Calculated properties

| Crystal | Symmetry | Method | Mean distance from the Pb site to its 16 nearest neighbours [Å] |
|---|---|---|---|
| Li6Pb4TaNbN8 | C2 | PBEsol | 3.125 |